Formula & Symmetry & System & Theory & Remark & Result \\
\hline
wurtzite zinc monoxide & No. 186 & V$_\text{Zn}$–N$_\text{O}$ center, charge -2, spin 1/2, about Cs symmetry, nucleus: O with 3 Zn at 1.88 to 1.89 Å, 3.6 Å from the atom with the most spin, mean of 2 alike & r2SCAN on HSE06 geometries & - & e²qQ/h for ¹⁷O 4.16 MHz; net unpaired spin inside the atomic Voronoi polyhedron 0.006 electrons \\
monoclinic HfO2 & P21/c & Cr on Hf's site, charge -2, spin 2, about C1 symmetry, nucleus: O with 3 Hf at 2.06 to 2.15 Å, 2.71 Å from the atom with the most spin & DD-PBE0 on HSE06 geometries & the sign means little, as η is near 1 & e²qQ/h for ¹⁷O -0.64 MHz \\
α-quartz silicon(IV) oxide & - & Se$_\text{O}$, charge -1, spin 1/2, about C1 symmetry, nucleus: O with 2 Si at 1.61 to 1.62 Å, 4.97 Å from the atom with the most spin & r2SCAN on HSE06 geometries & this charge is never the stable one & e²qQ/h for ¹⁷O -5.60 MHz; net unpaired spin inside the atomic Voronoi polyhedron 0.018 electrons \\
4H-carborundum & No. 186 & O$_\text{C}$–N$_\text{C}$ center, 4H polytype, charge 0, spin 1/2, on the hexagonal site of C and the quasi-cubic site of C, about Cs symmetry, nucleus: O with 2 Si at 1.66 Å, part of the defect, 2.4 Å from the atom with the most spin & r2SCAN on HSE06 geometries & this charge is never the stable one & e²qQ/h for ¹⁷O -5.35 MHz; net unpaired spin inside the atomic Voronoi polyhedron 0.084 electrons \\
m-zirconium(IV) oxide & - & O$_\text{i}$–O$_\text{i}$ center, charge +1, spin 1/2, about C1 symmetry, nucleus: O with 3 Zr at 2.06 to 2.14 Å and 1 O at 2.28 Å, 2.28 Å from the atom with the most spin & r2SCAN on HSE06 geometries & - & e²qQ/h for ¹⁷O 1.15 MHz; net unpaired spin inside the atomic Voronoi polyhedron 0.118 electrons \\
cubic diindium trioxide & - & N$_\text{O}$, charge 0, spin 1/2, about C1 symmetry, nucleus: O with 4 In at 2.11 to 2.27 Å, 2.88 Å from the atom with the most spin & PBEsol on HSE06 geometries & the sign means little, as η is near 1 & e²qQ/h for ¹⁷O -2.40 MHz \\
MgO & Fm-3m & interstitial H next to interstitial H, charge +1, spin 1/2, about D2h symmetry, nucleus: O with 6 Mg at 2.07 to 2.16 Å, 3.07 Å from the atom with the most spin, mean of 4 alike & r2SCAN on HSE06 geometries & this charge is never the stable one & e²qQ/h for ¹⁷O -0.21 MHz; net unpaired spin inside the atomic Voronoi polyhedron 0.014 electrons \\
hexagonal lanthanum sesquioxide & No. 164 & N$_\text{O}$, charge 0, spin 1/2, on the O site with 6 La at a mean 2.73 Å, about D3d symmetry, nucleus: O with 4 La at 2.35 to 2.44 Å, 5.05 Å from the atom with the most spin, mean of 6 alike & r2SCAN on HSE06 geometries & - & e²qQ/h for ¹⁷O -0.46 MHz; net unpaired spin inside the atomic Voronoi polyhedron 0.006 electrons \\
hafnium zirconate (HfZrO$_{4}$) & No. 7 & La$_\text{Hf}$, polar orthorhombic phase, Hf and Zr in alternate (001) planes, charge +2, spin 3/2, about C1 symmetry, nucleus: O with 2 Zr at 2.09 to 2.12 Å, 1 O at 2.25 Å and 1 La at 2.43 Å, 4.38 Å from the atom with the most spin & r2SCAN on HSE06 geometries & a lower, rearranged state exists; the defect's images may have set the spin's place & e²qQ/h for ¹⁷O -6.56 MHz; net unpaired spin inside the atomic Voronoi polyhedron 0.413 electrons \\
rutile germanium(IV) oxide & - & V$_\text{Ge}$, charge -3, spin 1/2, about C1 symmetry, nucleus: O with 2 Ge at 1.77 Å, 2.78 Å from the atom with the most spin & r2SCAN on HSE06 geometries & - & e²qQ/h for ¹⁷O -6.60 MHz; net unpaired spin inside the atomic Voronoi polyhedron 0.034 electrons \\
theta-aluminum(III) oxide & - & V$_\text{O}$, charge -1, spin 1/2, on the O site with 3 Al at a mean 1.79 Å, about Cs symmetry, nucleus: O with 3 Al at 1.75 to 1.87 Å, 5.73 Å from the atom with the most spin & r2SCAN on HSE06 geometries & - & e²qQ/h for ¹⁷O 3.25 MHz; net unpaired spin inside the atomic Voronoi polyhedron 0.027 electrons \\
indium gallium zinc oxide (InGaZnO$_{4}$) & No. 10 & Ga$_\text{i}$, Ga and Zn ordered in rows, charge +2, spin 1/2, about Cs symmetry, nucleus: O with 1 Zn at 2.04 Å and 3 In at 2.10 to 2.16 Å, 2.1 Å from the atom with the most spin, mean of 2 alike & DD-PBE0 on HSE06 geometries & this charge is never the stable one; the sign means little, as η is near 1 & e²qQ/h for ¹⁷O -1.81 MHz \\